DFT results

| Formula | Space group | System | Method | Remark | Result |
|---|---|---|---|---|---|
| In8PAs7 | R3 | -0.75% uniaxial strain along [1-100] | DFT-PBE | - | elastic strain energy 0.287 meV per atom; tension-positive uniaxial stress -0.475 GPa |
| In₂Sc₂YN₅ | No. 71 | +1.6% biaxial strain parallel to (001) | DFT-PBE | - | elastic strain energy 7.360 meV per atom; average in-plane normal stress (+ tensile, − compressive) 5.628 GPa |
| Mg6SnS4Te3 | Immm | +1% biaxial strain in the (001) plane | DFT-PBEsol | - | elastic strain energy 1.639 meV per atom; average in-plane normal stress (+ tensile, − compressive) 1.203 GPa |
| alpha-SnBaP₂O₈ | - | uniaxial [010] strain of -4.5%, laterally clamped | DFT-PBE | - | elastic strain energy 19.37 meV per atom; tension-positive uniaxial stress -9.249 GPa |
| stannite Cu2MnSnS4 | I-42m | +0.75% biaxial strain in the (001) plane | PET-OMat-S (machine-learned potential) | - | elastic strain energy 0.525 meV per atom; average in-plane normal stress (+ tensile, − compressive) 0.542 GPa |
| beta-Ag₂Te | No. 14 | under +1.5% shear between [010] and [100] | DFT-PBE | - | elastic strain energy 0.254 meV per atom; τ 0.233 GPa |
| HfCl₄ | No. 13 | +1% uniaxial strain parallel to [001] | PET-OMAD-S+D3(BJ) (machine-learned potential) | - | elastic strain energy 0.295 meV per atom; tension-positive uniaxial stress 0.360 GPa |
| SbFeO₃ | No. 161 | under +1.5% shear between [11-20] and [0001] | PET-OMat-S (machine-learned potential) | - | elastic strain energy 0.148 meV per atom; τ 0.202 GPa |
| zinc-blende CdTe | F-43m | +1% uniaxial strain along [111] | DFT-PBE | - | elastic strain energy 0.532 meV per atom; tension-positive uniaxial stress 0.461 GPa |
| BaSrTi2O6 | Cm | +1.6% biaxial strain in the (010) plane, other dimensions held | rigid-ion Morse (force field) | doubtful | elastic strain energy 7.633 meV per atom; average in-plane normal stress (+ tensile, − compressive) 5.915 GPa |
| NiFeMnO₄ | No. 74 | +1.6% uniaxial strain parallel to [100] | MACE-MPA-0 (machine-learned potential) | - | elastic strain energy 1.419 meV per atom; tension-positive uniaxial stress 2.570 GPa |
| Hg₂CdMg₂Te₅ | No. 119 | +1.5% biaxial strain parallel to (110) | PET-MAD-S 1.6 (machine-learned potential) | - | elastic strain energy 1.520 meV per atom; average in-plane normal stress (+ tensile, − compressive) 0.480 GPa |
| wurtzite InAs | P63mc | -2% biaxial strain in the (0001) plane | DFT-PBEsol | - | elastic strain energy 8.552 meV per atom; average in-plane normal stress (+ tensile, − compressive) -2.490 GPa |
| Pd₂LaSb₂ | No. 129 | (100) plane strained biaxially by +1%, remaining dimensions unchanged | MACE-MPA-0 (machine-learned potential) | - | elastic strain energy 2.774 meV per atom; average in-plane normal stress (+ tensile, − compressive) 1.852 GPa |
| TiZrSi₂ | No. 31 | (001) plane strained biaxially by +1%, remaining dimensions unchanged | PET-OMat-S (machine-learned potential) | - | elastic strain energy 3.317 meV per atom; average in-plane normal stress (+ tensile, − compressive) 3.179 GPa |
| Sn₂NiCu₅ | No. 38 | -1% biaxial strain parallel to (010) | DFT (r2SCAN) | doubtful | elastic strain energy 1.343 meV per atom |